| Crystal | Space group | Method | Theoretical Eg^dir [eV] | Direction-averaged hole mass mh (harmonic mean) [m0] | Isotropic shear modulus μ (Hill approximation) [GPa] | Hill-averaged Young's modulus [GPa] | C11 [GPa] | C12 [GPa] |
|---|---|---|---|---|---|---|---|---|
| Cd₂Zn₃SSe₄ | R3m | HISS | 2.294 | 0.413 | 25.22 | 66.82 | 101.7 | 44.98 |